[r2SCAN+rVV10] monoclinic zirconium tungstate (space group C2/m, no. 12): hole effective mass at 5° from [101] = 1.6 mₑ, hole effective mass at 26° from [10−1] = 2.7 mₑ, hole effective mass along [010] = 3.7 mₑ
[r2SCAN] columbite-type magnesium metavanadate: c-axis hole mass m_h,c = 2.4 mₑ, hole effective mass along a = 2.6 mₑ, hole effective mass along [010] = 7.4 mₑ
[r2SCAN+rVV10] triclinic CuS₃I (space group P1, no. 1): m_h at 18° to the (100) plane normal = 0.63 mₑ, hole effective mass at 15° from [1−11] = 2.6 mₑ, hole effective mass at 11° from [011] = 3.4 mₑ
[r2SCAN+rVV10] tetragonal Rb₂PoI₆ (space group I4/m, no. 87): hole effective mass in the ab plane = 0.89 mₑ
[r2SCAN+U+rVV10] monoclinic RbCuMoCl₆ (space group C2, no. 5): hole effective mass at 21° from [10−1] = 5.5 mₑ, hole effective mass at 14° from [101] = 24 mₑ
[r2SCAN] monoclinic La₂NH₃ (space group C2/m, no. 12): hole effective mass along [010] = 1.2 mₑ, effective hole mass along a direction tilted 12° from the c axis = 4.0 mₑ, m_h at 12° to the (100) plane normal = 17 mₑ
[r2SCAN+rVV10] Cd2SbCl (space group I-42d): hole effective mass in the ab plane = 2.7 mₑ, c-axis hole mass m_h,c = 0.77 mₑ
[r2SCAN+U] rhombohedral Li₂CoSn₃O₈ (space group R-3m, no. 166): hole effective mass in the ab plane = 17 mₑ, c-axis hole mass m_h,c = 14 mₑ
[r2SCAN+U] monoclinic SnMoF₅ (space group C2/c, no. 15): hole effective mass along a* = 2.5 mₑ, hole effective mass along [010] = 5.5 mₑ, c-axis hole mass m_h,c = 6.6 mₑ
[r2SCAN] BaAsF5 (space group Pbcm): c-axis hole mass m_h,c = 2.0 mₑ, hole effective mass along [010] = 5.0 mₑ, hole effective mass along a = 6.5 mₑ
[r2SCAN+rVV10] Ba2AlPuS5 (space group Cmc21): hole effective mass along a = 2.6 mₑ, c-axis hole mass m_h,c = 15 mₑ
[r2SCAN+rVV10] tetragonal silver aluminium diselenide (space group P4₂/m, no. 84): hole effective mass in the ab plane = 1.1 mₑ, c-axis hole mass m_h,c = 0.41 mₑ